Relaxed structures from a DFT study of interstitial O near the interface of HfO2/SiO2 on Si0.75Ge0.25(001) strained to Si

They can include metastable forms and reference structures, such as a clean host or a free molecule. Learned potentials proposed many of the starting structures, and made any amorphous part.

A periodic cell (Ge44H8Hf66O261Si200, charge -1, net moment 1 μB), relaxed in HSE06:
579
Lattice="10.8885 10.8885 0 -10.8885 10.8885 0 1.0626 -0.3853 38.1647" pbc="T T T"
O -2.571 8.14 0.139
O -8.046 13.655 0.092
O 2.841 13.655 0.09
O -2.572 19.027 0.14
Si -1.411 9.276 0.21
Si -6.845 14.753 0.234
Si 4.042 14.753 0.233
Si -1.413 20.163 0.211
Si 1.597 1.75 0.34
Si 1.999 7.07 0.3
Si -6.818 9.396 0.287
Si 4.067 9.397 0.287
Si 1.596 12.639 0.34
Si 1.999 17.959 0.3
Si -3.681 6.991 0.409
Si -3.682 17.879 0.412
Si -1.754 3.571 0.5
Si -3.395 12.694 0.507
Si 7.494 12.693 0.506
Si -1.756 14.46 0.502
Si 0.247 8.149 1.509
Si 0.247 19.036 1.509
Si 3.063 5.511 1.643
Ge -5.299 8.191 1.637
Ge 5.587 8.192 1.637
Si -2.379 10.943 1.644
Si 8.508 10.941 1.644
Ge -8.059 10.95 1.552
Ge 2.827 10.951 1.552
Si -5.215 13.672 1.624
Si 5.671 13.671 1.62
Si 3.06 16.398 1.642
Ge -2.583 5.396 1.739
Ge -2.585 16.283 1.743
Ge 0.064 2.765 1.77
Ge 0.063 13.654 1.769
Si -6.594 12.269 2.941
Si 4.293 12.27 2.94
Ge 1.55 4.224 3.001
Si -1.076 6.796 2.958
Si -9.374 9.534 2.974
Si 1.514 9.535 2.975
Ge -3.875 9.624 2.978
Ge 7.012 9.623 2.979
Ge 1.548 15.111 3.002
Si -1.076 17.684 2.96
Si -3.981 4.106 3.133
Si -6.56 6.812 3.106
Si 4.331 6.813 3.11
Si -3.98 14.994 3.141
Si -1.127 1.3 3.174
Si -1.125 12.19 3.175
Ge -2.484 8.166 4.344
Ge -2.485 19.053 4.346
Si -2.552 2.727 4.418
Si 0.194 5.519 4.439
Si -7.982 8.21 4.367
Si 2.907 8.212 4.368
Si -5.28 10.942 4.38
Si 5.606 10.943 4.379
Ge -7.959 13.632 4.354
Si -2.546 13.614 4.425
Ge 2.929 13.632 4.355
Si 0.193 16.406 4.441
Si -5.246 5.484 4.51
Si 5.644 5.486 4.518
Si -10.635 10.853 4.471
Si 0.255 10.855 4.473
Si 1.559 6.871 5.75
Si 6.967 12.274 5.747
Si 1.562 17.755 5.749
Si 1.582 1.379 5.797
Si -1.167 4.108 5.769
Si 4.253 4.116 5.781
Si -3.857 6.843 5.812
Si 7.037 6.842 5.822
Si -1.15 9.53 5.769
Si 9.738 9.529 5.769
Si -6.611 9.56 5.763
Si 4.276 9.562 5.766
Si -3.916 12.27 5.75
Si 1.583 12.268 5.802
Si -1.162 14.995 5.779
Si 4.255 15.005 5.777
Si 0.195 2.742 7.145
Ge -2.535 10.904 7.131
Ge 8.349 10.907 7.123
Ge -5.278 13.622 7.143
Ge 5.602 13.62 7.145
Si -2.489 5.49 7.156
Ge 2.897 5.495 7.152
Si -5.238 8.207 7.157
Ge 0.179 8.167 7.172
Si 5.65 8.211 7.158
Si -7.929 10.944 7.16
Si 2.957 10.944 7.166
Si 0.204 13.634 7.157
Si -2.486 16.373 7.171
Ge 2.904 16.381 7.151
Ge 0.178 19.05 7.169
Si -1.158 1.379 8.515
Ge -3.892 4.14 8.525
Si 1.518 4.122 8.524
Si -6.577 6.833 8.533
Si 4.311 6.834 8.53
Si -3.889 9.547 8.548
Ge -9.324 9.585 8.538
Ge 1.56 9.591 8.549
Si 6.999 9.559 8.545
Si -1.156 12.271 8.519
Ge -3.894 15.023 8.542
Si 1.543 15.006 8.536
Si -1.186 6.822 8.585
Si -6.603 12.272 8.576
Si 4.278 12.273 8.587
Si -1.168 17.699 8.594
Ge -2.536 2.716 9.934
Si 2.92 2.809 9.867
Si -5.255 5.488 9.927
Si 0.182 5.465 9.924
Si 5.622 5.491 9.934
Si -2.533 8.215 9.942
Ge 2.96 8.188 9.95
Si 8.351 8.209 9.92
Si -5.2 10.927 9.921
Si 0.139 10.916 9.919
Si 5.676 10.925 9.928
Si 11.025 10.901 9.908
Ge -2.529 13.603 9.949
Si 2.928 13.692 9.905
Si 0.213 16.346 9.937
Ge -7.931 8.19 9.951
Si 1.541 1.413 11.113
Si 1.521 12.316 11.155
Si -1.195 4.131 11.27
Si 4.263 4.138 11.311
Si 1.527 6.827 11.295
Si -3.912 6.854 11.268
Si 6.979 6.864 11.258
Si 9.688 9.547 11.346
Si -6.516 9.574 11.278
Si 4.374 9.559 11.292
Si -1.155 15.002 11.271
Si 4.316 15.017 11.327
Si 1.554 17.709 11.322
Si -1.216 9.589 11.361
Si -3.885 12.229 11.383
Si 6.991 12.251 11.375
Ge 0.166 2.68 12.531
Ge -7.944 11.008 12.49
Ge 2.942 10.999 12.493
Ge 0.122 13.536 12.609
Ge -2.532 16.395 12.623
Ge -2.568 5.497 12.675
Si 2.944 5.565 12.667
Ge -5.197 8.215 12.746
Si 0.189 8.205 12.662
Si -5.282 13.62 12.677
Si 5.648 13.63 12.747
Si 3.003 16.444 12.668
Si 0.177 19.054 12.696
Ge 5.684 8.179 12.767
Si -2.516 10.945 12.843
Si 8.33 10.891 12.77
Si -9.26 9.599 13.849
Ge 1.603 14.985 13.83
Ge 1.555 4.101 13.868
Si 1.604 9.626 13.863
Si 9.762 12.223 14.04
Si -3.912 14.992 13.958
Si -1.164 6.874 14.06
Si 4.184 6.924 14.146
Si -6.615 12.243 14.051
Si 4.276 12.225 14.057
Si 6.971 15.007 14.134
Si -1.164 17.701 14.111
Si -6.653 6.932 14.171
Si -1.249 12.366 14.217
Ge -3.847 9.559 14.333
Ge 7.044 9.559 14.318
Si 2.63 2.525 15.216
Si 0.003 5.229 15.207
Si 2.628 13.4 15.209
Si 0.122 16.101 15.237
Si 0.543 0.192 15.271
Si -2.194 2.982 15.293
Si -7.639 8.792 15.324
Si 3.235 8.78 15.314
Si 0.478 11.119 15.274
Si -5.051 5.77 15.438
Si -5.839 10.441 15.368
Si 5.048 10.42 15.363
Si -2.652 7.853 15.623
Si 8.229 7.876 15.624
Si -2.318 14.239 15.584
O 1.555 1.396 15.707
O 1.563 12.271 15.699
O -1.097 4.118 15.769
O 6.87 6.991 15.815
O -0.777 14.847 15.798
O -3.834 6.763 15.878
Si -4.33 16.279 15.857
H 0.755 5.832 16.326
H 0.894 16.785 16.302
O -3.007 15.579 16.495
O 3.041 3.305 16.578
O 8.154 13.099 16.631
O 3.046 14.184 16.57
O 0.296 10.271 16.684
O -2.765 13.098 16.703
O 0.299 21.153 16.679
O 2.463 8.659 16.79
H 5.285 10.846 16.773
H -5.615 10.871 16.777
O 2.469 19.558 16.797
O 5.306 5.238 16.895
O 5.14 16.276 16.863
O -2.01 8.078 17.126
O -2.001 18.936 17.129
Si 1.268 9.379 17.637
Si 1.271 20.268 17.649
Si 2.561 3.401 18.113
Si 7.849 13.592 18.137
Si 2.58 14.259 18.111
O 6.443 14.389 18.07
O 1.036 3.987 18.217
O -0.865 5.927 18.176
Si -3.045 13.575 18.219
O -0.794 16.8 18.177
O 0.325 8.267 18.347
O 1.066 14.848 18.259
Si 5.306 15.517 18.267
Si -1.103 7.518 18.354
O -4.535 14.221 18.393
Si -5.576 15.452 18.356
Si -1.087 18.376 18.352
O 0.325 19.166 18.359
O -1.691 3.484 18.625
O 2.673 12.786 18.743
O -1.679 14.353 18.716
O 3.768 4.265 18.79
Si -0.412 4.495 18.794
O -8.927 10.282 18.805
O 1.964 10.257 18.811
O -8.237 12.821 18.757
O 3.817 15.1 18.776
Si -0.392 15.361 18.814
O -3.261 12.257 19.113
O 7.496 12.355 19.094
O -4.943 5.542 19.448
O 5.934 5.558 19.482
Si -8.84 11.65 19.665
Si 2.054 11.63 19.659
O -1.853 7.765 19.804
O -1.853 18.61 19.797
O 0.54 1.246 20.044
O 0.544 12.117 20.037
O 6.666 10.06 20.13
O -4.207 10.025 20.156
O -0.192 4.702 20.372
Si -3.32 11.374 20.43
Si 7.525 11.423 20.398
O -0.163 15.605 20.392
O 9.111 11.122 20.635
O -1.748 11.052 20.736
Si -4.519 5.159 20.963
O -7.982 11.461 21.017
O 2.914 11.454 21.013
Si -4.512 16.048 20.985
Si -0.507 1.01 21.22
Si -0.476 11.878 21.237
O -3.08 4.507 21.26
O -3.071 15.408 21.295
Si -1.695 7.973 21.402
Hf 6.004 8.766 21.441
Si -1.684 18.847 21.39
Hf -4.898 8.761 21.468
O -5.617 15.022 21.616
O 5.259 15.03 21.596
O -4.527 6.63 21.668
O 6.364 6.631 21.691
O 3.247 5.744 21.844
O -0.544 8.921 21.841
O -3.832 12.075 21.788
O 7.044 12.102 21.775
O 3.234 16.636 21.841
O -0.538 19.82 21.79
Hf -1.186 4.443 21.985
Hf -1.169 15.325 21.986
O -0.86 2.393 22.066
O -6.749 8.213 22.057
O 4.163 8.211 22.06
O -0.838 13.267 22.076
O -1.582 6.548 22.23
O -3.049 8.524 22.22
O 7.85 8.524 22.195
O -1.56 17.44 22.249
O 2.838 3.137 22.339
O 1.566 7.696 22.321
O 2.829 14.026 22.332
O 1.546 18.578 22.328
Si 3.88 4.352 22.366
Si 3.869 15.242 22.355
O 0.159 0.265 22.499
Si 3.023 7.174 22.543
O 0.238 11.158 22.505
Si 3.005 18.062 22.545
O -5.483 10.237 22.74
O 5.446 10.219 22.733
Hf -7.765 11.91 22.923
Hf 3.107 11.912 22.919
O 0.38 4.789 23.314
Hf 0.716 9.222 23.312
O 0.383 15.676 23.325
Hf 0.693 20.113 23.3
O -8.298 9.949 23.448
Hf -3.318 6.61 23.488
O 2.619 9.944 23.452
Hf -3.313 17.492 23.488
Hf -4.317 11.719 23.673
Hf 6.57 11.724 23.666
O -6.01 12.802 23.73
O 4.868 12.791 23.721
O 1.581 1.804 23.89
O 1.594 12.704 23.918
O 3.835 4.578 24.022
O -4.429 4.986 23.993
O 3.834 15.467 24.013
O -4.424 15.871 24.002
Hf -0.457 1.531 24.111
O -2.042 4.848 24.115
Hf -0.446 12.421 24.116
O -2.039 15.736 24.125
O 3.351 7.19 24.216
O -5.017 7.587 24.209
O 5.883 7.581 24.229
O -2.481 12.851 24.169
O 8.398 12.853 24.161
O 3.34 18.081 24.217
Hf 1.835 3.815 24.34
Hf -6.451 9.18 24.29
Hf 4.458 9.173 24.287
Hf 1.839 14.711 24.352
O 0.574 7.811 24.836
O 0.568 18.708 24.834
Hf -0.468 6.017 24.892
O -2.167 7.42 24.945
O -0.249 10.598 24.899
O 10.633 10.6 24.899
Hf -0.471 16.911 24.893
O -2.168 18.312 24.949
O -4.672 10.137 25.053
O 6.218 10.145 25.054
Hf 5.039 5.897 25.161
O -7.18 11.2 25.239
Hf -3.39 14.474 25.182
Hf 7.491 14.478 25.178
Hf 5.033 16.788 25.155
O 3.708 11.204 25.25
O 0.108 3.049 25.423
O 0.107 13.937 25.432
O 1.37 5.467 25.622
O 1.366 16.361 25.629
O -4.322 12.548 25.683
O 6.561 12.555 25.676
Hf -6.359 13.061 25.859
Hf 4.524 13.057 25.86
O 2.706 2.99 26.058
O 2.709 13.889 26.072
O -5.307 14.876 26.11
O 5.577 14.881 26.103
Hf 2.156 7.299 26.177
O -7.186 8.759 26.194
O 3.706 8.757 26.19
Hf 2.15 18.192 26.178
O -4.199 6.257 26.493
O 6.692 6.253 26.503
O 3.75 6.006 26.678
O -2.281 9.75 26.68
O 8.605 9.752 26.684
O 3.748 16.899 26.676
O -1.107 5.982 26.769
O -1.108 16.873 26.772
Hf -2.591 7.564 26.941
Hf 8.296 7.564 26.944
Hf -4.062 10.632 26.908
Hf 6.825 10.633 26.91
O 1.452 0.758 27.024
O 1.281 9.106 27.04
Hf -0.362 10.411 26.953
Hf 10.524 10.413 26.952
O 1.454 11.645 27.028
O 1.277 19.997 27.041
O -2.909 3.739 27.074
Hf -7.871 10.458 27.076
Hf 3.02 10.454 27.075
O -2.907 14.625 27.079
O -0.963 12.325 27.212
O 9.925 12.33 27.208
Hf 0.934 2.696 27.322
Hf 0.934 13.583 27.329
O -6.204 11.783 27.512
O 4.689 11.783 27.515
O -4.389 8.816 27.724
O 6.496 8.817 27.724
Hf -4.384 4.905 28.058
Hf -4.382 15.791 28.065
O 1.939 6.885 28.234
O -0.915 7.919 28.181
O 1.939 17.777 28.235
O -0.918 18.808 28.185
O -3.634 12.013 28.342
O 7.255 12.017 28.339
O -0.507 3.9 28.363
O -0.508 14.786 28.367
O 2.236 3.771 28.485
Hf -2.02 13.37 28.543
Hf 8.868 13.373 28.541
O 2.231 14.663 28.491
O -5.988 14.565 28.649
O 4.9 14.566 28.643
Hf 3.378 5.452 28.66
O -2.868 6.16 28.707
Hf 3.376 16.343 28.659
O -2.867 17.046 28.714
Hf -0.936 5.844 28.907
Hf -0.935 16.731 28.909
O -5.675 6.389 29.01
O 5.213 6.388 29.014
O -8.121 9.703 29.041
O 2.77 9.699 29.043
O -0.27 10.311 29.034
O 10.615 10.314 29.033
Hf 0.83 8.494 29.14
Hf 0.826 19.384 29.14
Hf -5.3 12.756 29.362
Hf 5.588 12.759 29.359
O 0.915 1.854 29.524
O 0.917 12.741 29.526
Hf -5.124 8.325 29.551
Hf 5.764 8.325 29.552
O -3.596 14.335 29.574
O 7.292 14.339 29.57
O -5.489 10.475 29.814
O 5.401 10.476 29.815
O -7.164 12.384 30.062
O 3.725 12.385 30.062
O 0.17 6.921 30.274
O 0.171 17.81 30.276
Hf 2.35 2.956 30.366
O -1.626 12.742 30.433
O 9.26 12.744 30.43
Hf 2.351 13.845 30.368
O 2.884 5.091 30.542
O -3.512 8.209 30.535
O 7.376 8.209 30.535
O 2.891 15.981 30.544
Hf -7.284 10.355 30.687
Hf 3.607 10.356 30.688
Hf -0.001 11.357 30.746
Hf 10.886 11.359 30.745
O -1.35 4.632 30.915
O -1.351 15.52 30.917
O 0.897 9.341 31.048
O 0.895 20.231 31.048
O -6.477 8.472 31.06
O 4.412 8.472 31.062
O -5.039 13.367 31.407
O 5.849 13.371 31.405
Hf -2.965 14.112 31.561
Hf 7.922 14.113 31.559
O 1.942 0.83 31.764
O 1.058 3.668 31.828
O 1.943 11.718 31.764
O 1.059 14.56 31.828
Si -0.31 4.478 32.13
Si -3.177 8.395 32.1
Si 7.711 8.395 32.101
Si -0.31 15.367 32.132
O 3.505 3.372 32.225
O -3.819 4.909 32.243
O 3.504 14.26 32.227
O -3.819 15.796 32.245
Hf 0.269 7.848 32.304
Hf 0.269 18.737 32.304
O 2.395 7.197 32.421
O -1.72 7.83 32.357
O -1.012 10.971 32.442
O 9.875 10.973 32.44
O 2.395 18.088 32.422
O -1.72 18.719 32.358
O -3.423 9.937 32.488
O 7.464 9.937 32.489
Hf 2.511 5.171 32.621
Hf 2.512 16.061 32.621
Si -6.063 13.472 32.675
Si 4.826 13.472 32.674
O 0.349 5.794 32.776
O -3.078 12.579 32.796
O 7.809 12.58 32.794
O 0.349 16.684 32.778
O -4.384 7.576 32.913
O 6.505 7.575 32.913
O -7.678 9.826 32.864
O 3.211 9.825 32.864
O -6.641 11.993 33.04
O 4.248 11.992 33.038
O 4.731 5.938 33.105
Hf -6.835 7.939 33.123
Hf 4.054 7.938 33.123
Si -2.479 11.122 33.092
Si 8.408 11.123 33.09
O 4.731 16.828 33.105
O -1.121 3.57 33.237
Si -8.149 11.348 33.153
Si 2.74 11.347 33.153
O -1.12 14.458 33.239
Si -4.511 5.927 33.251
Si 6.378 5.926 33.252
O -5.463 14.185 34.011
O 5.426 14.186 34.01
O 0.295 8.703 34.093
O 0.293 19.593 34.093
O 1.916 0.772 34.466
O 1.917 11.66 34.466
O 2.439 5.191 34.581
O 2.44 16.08 34.581
O -3.701 5.833 34.662
O -2.628 10.941 34.714
O 8.26 10.943 34.712
O -3.702 16.72 34.663
Si -0.909 3.418 34.897
Si -0.909 14.306 34.898
O 3.417 7.598 34.978
O 3.417 18.488 34.977
O 0.617 2.87 35.235
O 0.617 13.758 35.236
O -1.263 4.894 35.434
O -1.627 7.449 35.403
O -2.097 13.372 35.427
O 8.792 13.374 35.427
O -1.264 15.781 35.436
O -1.628 18.337 35.404
O 3.482 2.519 35.489
Si -0.134 8.126 35.527
O 3.482 13.407 35.488
Si -5.782 13.665 35.539
Si 5.106 13.666 35.539
Si -0.135 19.014 35.527
Si 1.952 1.942 35.598
Si -2.403 6.048 35.625
Si 2.44 6.439 35.602
Si 1.952 12.83 35.597
Si -2.404 16.935 35.626
Si 2.44 17.329 35.602
Si -3.088 12.114 35.724
Si 7.802 12.115 35.723
O -4.698 12.44 35.664
O 6.192 12.442 35.665
O 0.935 6.97 35.879
O 0.934 17.858 35.877
O -0.077 9.196 36.776
O -5.45 14.656 36.79
O 5.436 14.658 36.789
O -0.078 20.083 36.777
O 1.865 1.246 37.053
O 2.84 5.87 37.072
O -3.023 5.985 37.12
O 1.865 12.133 37.052
O 2.84 16.76 37.072
O -3.024 16.872 37.122
H -5.108 9.582 37.241
H 5.776 9.585 37.242
O -2.781 11.658 37.23
O 8.109 11.657 37.229
H -0.204 3.619 37.343
H -0.207 14.511 37.345
O -6.868 7.914 37.979
O 4.016 7.916 37.977
